First-principles data

Crystal, Symmetry, Case, Theory, Remark, Result
ordered Al₀.₇₅Ga₀.₂₅P, "P4̄3m, cubic", -1.6% biaxial strain in the (111) plane, PET-OMat-S (machine-learned potential), -, "energy relative to the unstrained cell 6.167 meV/atom; mean in-plane stress, positive in tension -3.026 GPa"
Sr₄Fe₄O₁₁, "Cmmm, orthorhombic", -2% uniaxial strain along [001], MACE-MPA-0 (machine-learned potential), -, "energy relative to the unstrained cell 3.657 meV/atom; uniaxial stress, positive in tension -4.581 GPa"
rock-salt ZnO, Fm-3m, -2% biaxial strain in the (111) plane, LDA, -, "energy relative to the unstrained cell 8.398 meV/atom; mean in-plane stress, positive in tension -7.119 GPa"
MgSiN₂ (magnesium silicon nitride), "R3m, rhombohedral", +1.5% biaxial strain in the (0001) plane, PBE, -, "energy relative to the unstrained cell 5.501 meV/atom; mean in-plane stress, positive in tension 5.300 GPa"
Zr2CrB2, P4/mbm, +1% biaxial strain in the (001) plane, PET-OMat-S (machine-learned potential), not the ground state, "energy relative to the unstrained cell 2.716 meV/atom; mean in-plane stress, positive in tension 3.247 GPa"
Sr₃ZrTi₂O₉, "Cmmm, orthorhombic", -2.25% biaxial strain in the (001) plane, r2SCAN, -, "energy relative to the unstrained cell 17.39 meV/atom; mean in-plane stress, positive in tension -9.888 GPa"
GeSiN₂O, "Cm, monoclinic", -1.5% uniaxial strain along [010], PET-OMAD-S+D3(BJ) (machine-learned potential), -, "energy relative to the unstrained cell 1.861 meV/atom; uniaxial stress, positive in tension -3.078 GPa"
zinc-blende gallium(III) phosphide, "F4̄3m, cubic", +2.4% biaxial strain in the (001) plane, PBE, -, "energy relative to the unstrained cell 9.158 meV/atom; mean in-plane stress, positive in tension 2.953 GPa"
ordered Cd₀.₇₅Zn₀.₂₅S, "Cm, monoclinic", -1.2% uniaxial strain along [100], Stillinger-Weber (force field), -, "energy relative to the unstrained cell 1.029 meV/atom; uniaxial stress, positive in tension -1.158 GPa"
GeSi4C4Sn, Imm2, -1.5% biaxial strain in the (001) plane, PET-OMat-S (machine-learned potential), -, "energy relative to the unstrained cell 4.494 meV/atom; mean in-plane stress, positive in tension -3.606 GPa"
ZrGeSi₂O₈, "P2/m, monoclinic", -2% biaxial strain in the (100) plane, rigid-ion Morse (force field), -, "energy relative to the unstrained cell 11.37 meV/atom; mean in-plane stress, positive in tension -9.586 GPa"
PdNi, "P6̄m2, hexagonal", +2.25% biaxial strain in the (10-10) plane, SevenNet-l3i5 (machine-learned potential), -, "energy relative to the unstrained cell 10.08 meV/atom; mean in-plane stress, positive in tension 5.222 GPa"
Rb₂PdF₆, "Fm3̄m, cubic", -2% biaxial strain in the (001) plane, PBEsol, -, "energy relative to the unstrained cell 1.590 meV/atom; mean in-plane stress, positive in tension -0.689 GPa"
Mg₂Zn₃CdO₆, "Cm, monoclinic", -1.5% uniaxial strain along [010], PBEsol, -, "energy relative to the unstrained cell 0.995 meV/atom; uniaxial stress, positive in tension -1.629 GPa"
IrNiSi2, Pmn21, -3% biaxial strain in the (001) plane, PET-OMAD-S (machine-learned potential), -, "energy relative to the unstrained cell 25.17 meV/atom; mean in-plane stress, positive in tension -10.55 GPa"
ordered LiTa₀.₅Nb₀.₅O₃, "R3, rhombohedral", "+4.5% biaxial strain in the (0001) plane, other dimensions held", PBE, -, "energy relative to the unstrained cell 41.98 meV/atom; mean in-plane stress, positive in tension 11.79 GPa"
tetragonal ZrOS, P4/nmm, +2% biaxial strain in the (001) plane, LDA, -, "energy relative to the unstrained cell 11.30 meV/atom; mean in-plane stress, positive in tension 6.622 GPa"
Pb₂BiTaO₆, "Amm2, orthorhombic", -2.25% biaxial strain in the (001) plane, PET-OMat-S (machine-learned potential), -, "energy relative to the unstrained cell 6.174 meV/atom; mean in-plane stress, positive in tension -2.529 GPa"
2H-carborundum, "P6₃mc, hexagonal", +0.75% biaxial strain in the (0001) plane, non-SCC DFTB (tight binding), -, "energy relative to the unstrained cell 1.919 meV/atom; mean in-plane stress, positive in tension 3.764 GPa"
TiSnS4, -, "sheet, +1.2% biaxial strain in its plane", PET-MAD-S 1.6 (machine-learned potential), -, "energy relative to the unstrained cell 2.964 meV/atom; mean in-plane stress, positive in tension 1.056 N/m"
ordered Sc₀.₆In₀.₄N, "R3̄m, rhombohedral", +1.5% biaxial strain in the (0001) plane, r2SCAN, -, "energy relative to the unstrained cell 7.597 meV/atom; mean in-plane stress, positive in tension 6.668 GPa"
ordered ZnS₀.₅Se₀.₅, "P3m1, trigonal", +3% biaxial strain in the (0001) plane, LDA, -, "energy relative to the unstrained cell 16.85 meV/atom; mean in-plane stress, positive in tension 4.247 GPa"
Ge₂Sn, "P3m1, trigonal", -1.5% biaxial strain in the (0001) plane, PET-MAD-S 1.6 (machine-learned potential), -, "energy relative to the unstrained cell 4.048 meV/atom; mean in-plane stress, positive in tension -1.628 GPa"
ordered Hf₀.₂₅Ti₀.₇₅O₂, "C222, orthorhombic", +3% biaxial strain in the (010) plane, PBEsol, doubtful, energy relative to the unstrained cell 18.65 meV/atom
HfPtS4, P2/m, +0.8% biaxial strain in the (001) plane, LDA (VWN), doubtful: it includes the strain energy of another functional's geometry, energy relative to the unstrained cell 3.202 meV/atom
Ge₅Si, "P3m1, trigonal", +2.25% biaxial strain in the (11-20) plane, PBE, -, "energy relative to the unstrained cell 10.26 meV/atom; mean in-plane stress, positive in tension 3.073 GPa"
ordered ZnSn₀.₅Ge₀.₅O₃, "R3, rhombohedral", "+3% biaxial strain in the (0001) plane, other dimensions held", r2SCAN, -, "energy relative to the unstrained cell 29.17 meV/atom; mean in-plane stress, positive in tension 14.12 GPa"
InGa3Al2N6, P3m1, +2.25% biaxial strain in the (0001) plane, PET-OMAD-S (machine-learned potential), -, "energy relative to the unstrained cell 13.01 meV/atom; mean in-plane stress, positive in tension 7.604 GPa"
KLaPt₂Sb₂, "Pmm2, orthorhombic", -0.5% biaxial strain in the (001) plane, PET-OMat-S (machine-learned potential), -, "energy relative to the unstrained cell 0.202 meV/atom; mean in-plane stress, positive in tension -0.237 GPa"
K₂TiF₆ (potassium hexafluorotitanate(IV)), "P3̄m1, trigonal", +1.5% shear strain between [11-20] and [1-100], PET-OMat-S (machine-learned potential), -, energy relative to the unstrained cell 0.197 meV/atom; shear stress 0.273 GPa
RhPd, P4/mmm, -1.2% uniaxial strain along [110], MACE-MPA-0 (machine-learned potential), -, "energy relative to the unstrained cell 0.870 meV/atom; uniaxial stress, positive in tension -1.561 GPa"
Ba₂YTaO₆ (barium yttrium tantalate), "P4/mmm, tetragonal", +2% uniaxial strain along [110], PBEsol, -, "energy relative to the unstrained cell 4.459 meV/atom; uniaxial stress, positive in tension 4.844 GPa"